Computed values

Bi2Te3-type In2Te3, r2SCAN structure
functional: LAK + Boltzmann transport with a constant relaxation time
remark: the same calculation in r2SCAN missed its lab check on Hall coefficients for a constant mean free path; without dispersion, so weakly bound layers or chains may lie too far apart; so anisotropic that a polycrystal's value can lie far from the mean
ordinary Hall coefficient R0 at 295 K in a weak field parallel to a (negative for electron-like carriers): -74.1 ×10⁻¹⁰ m³/C
low-field ordinary Hall coefficient RH at 295 K for B ∥ c: -88.4 ×10⁻¹⁰ m³/C
direction-averaged ordinary low-field Hall coefficient RH at 295 K (negative for electrons): -78.9 ×10⁻¹⁰ m³/C

Lu3Os in Pnma, r2SCAN structure, axes c < a < b
functional: r2SCAN+SOC + Boltzmann transport with a constant mean free path
remark: the same calculation in r2SCAN missed its lab check
ordinary Hall coefficient R0 at 295 K in a weak field parallel to a (negative for electron-like carriers): -4.25 ×10⁻¹⁰ m³/C
ordinary low-field Hall coefficient RH for B ∥ b at 295 K (negative for electrons): -18.1 ×10⁻¹⁰ m³/C
low-field ordinary Hall coefficient RH at 295 K for B ∥ c: -4.22 ×10⁻¹⁰ m³/C
direction-averaged ordinary low-field Hall coefficient RH at 295 K (negative for electrons): -8.87 ×10⁻¹⁰ m³/C

Y2AlGe3 in Pnma, r2SCAN structure, axes b < a < c
functional: r2SCAN+SOC + Boltzmann transport with a constant relaxation time
remark: the same calculation in r2SCAN missed its lab check on Hall coefficients for a constant mean free path; a component's sign depends on the scattering that is assumed; so anisotropic that a polycrystal's value can lie far from the mean
ordinary Hall coefficient R0 at 295 K in a weak field parallel to a (negative for electron-like carriers): -4.59 ×10⁻¹⁰ m³/C
ordinary low-field Hall coefficient RH for B ∥ b at 295 K (negative for electrons): -0.922 ×10⁻¹⁰ m³/C
low-field ordinary Hall coefficient RH at 295 K for B ∥ c: 6.00 ×10⁻¹⁰ m³/C
direction-averaged ordinary low-field Hall coefficient RH at 295 K (negative for electrons): 0.164 ×10⁻¹⁰ m³/C

Rb in Im-3m, r2SCAN structure
functional: LAK + Boltzmann transport with a constant mean free path
remark: the same calculation in r2SCAN missed its lab check
initial slope dρ_H/dB of the ordinary Hall resistivity at 295 K (negative if electron-like): -5.92 ×10⁻¹⁰ m³/C

LaB2C2 in P4/mbm, r2SCAN structure
functional: r2SCAN + Boltzmann transport with a constant relaxation time
remark: this method missed its lab check on Hall coefficients for a constant mean free path
ordinary Hall coefficient R0 at 295 K in a weak field parallel to a (negative for electron-like carriers): -2.54 ×10⁻¹⁰ m³/C
low-field ordinary Hall coefficient RH at 295 K for B ∥ c: -3.35 ×10⁻¹⁰ m³/C
direction-averaged ordinary low-field Hall coefficient RH at 295 K (negative for electrons): -2.81 ×10⁻¹⁰ m³/C

Lu2Ni2In in P4/mbm, r2SCAN structure
functional: PBEsol + Boltzmann transport with a constant relaxation time
remark: the same calculation in r2SCAN missed its lab check on Hall coefficients for a constant mean free path
ordinary Hall coefficient R0 at 295 K in a weak field parallel to a (negative for electron-like carriers): -1.45 ×10⁻¹⁰ m³/C
low-field ordinary Hall coefficient RH at 295 K for B ∥ c: -1.93 ×10⁻¹⁰ m³/C
direction-averaged ordinary low-field Hall coefficient RH at 295 K (negative for electrons): -1.61 ×10⁻¹⁰ m³/C

C15 MgCu2, r2SCAN structure
functional: r2SCAN + Boltzmann transport with a constant mean free path
remark: this method missed its lab check
initial slope dρ_H/dB of the ordinary Hall resistivity at 295 K (negative if electron-like): -1.92 ×10⁻¹⁰ m³/C

ZrRuAs in P-62m, r2SCAN structure
functional: PBEsol + Boltzmann transport with a constant relaxation time
remark: the same calculation in r2SCAN missed its lab check on Hall coefficients for a constant mean free path; so anisotropic that a polycrystal's value can lie far from the mean
ordinary Hall coefficient R0 at 295 K in a weak field parallel to a (negative for electron-like carriers): -0.635 ×10⁻¹⁰ m³/C
low-field ordinary Hall coefficient RH at 295 K for B ∥ c: 20.8 ×10⁻¹⁰ m³/C
direction-averaged ordinary low-field Hall coefficient RH at 295 K (negative for electrons): 6.50 ×10⁻¹⁰ m³/C

AuIn2 in Fm-3m, r2SCAN structure
functional: LAK + Boltzmann transport with a constant relaxation time
remark: the same calculation in r2SCAN missed its lab check on Hall coefficients for a constant mean free path
initial slope dρ_H/dB of the ordinary Hall resistivity at 295 K (negative if electron-like): 1.95 ×10⁻¹⁰ m³/C

ZrReSi in P-62m, r2SCAN structure
functional: r2SCAN+SOC + Boltzmann transport with a constant mean free path
remark: the same calculation in r2SCAN missed its lab check; so anisotropic that a polycrystal's value can lie far from the mean
ordinary Hall coefficient R0 at 295 K in a weak field parallel to a (negative for electron-like carriers): 14.4 ×10⁻¹⁰ m³/C
low-field ordinary Hall coefficient RH at 295 K for B ∥ c: 15.9 ×10⁻¹⁰ m³/C
direction-averaged ordinary low-field Hall coefficient RH at 295 K (negative for electrons): 14.9 ×10⁻¹⁰ m³/C

LuRuB4 in Pbam, r2SCAN structure, axes c < a < b
functional: r2SCAN + Boltzmann transport with a constant mean free path
remark: this method missed its lab check
ordinary Hall coefficient R0 at 295 K in a weak field parallel to a (negative for electron-like carriers): -5.82 ×10⁻¹⁰ m³/C
ordinary low-field Hall coefficient RH for B ∥ b at 295 K (negative for electrons): -7.31 ×10⁻¹⁰ m³/C
low-field ordinary Hall coefficient RH at 295 K for B ∥ c: -5.11 ×10⁻¹⁰ m³/C
direction-averaged ordinary low-field Hall coefficient RH at 295 K (negative for electrons): -6.08 ×10⁻¹⁰ m³/C

L10 CuAu in P4/mmm, r2SCAN structure
functional: HSE06 + Boltzmann transport with a constant mean free path
remark: the same calculation in r2SCAN missed its lab check; the lattice has imaginary phonons at 295 K in one or more functionals
ordinary Hall coefficient R0 at 295 K in a weak field parallel to a (negative for electron-like carriers): -0.583 ×10⁻¹⁰ m³/C
low-field ordinary Hall coefficient RH at 295 K for B ∥ c: -0.604 ×10⁻¹⁰ m³/C
direction-averaged ordinary low-field Hall coefficient RH at 295 K (negative for electrons): -0.590 ×10⁻¹⁰ m³/C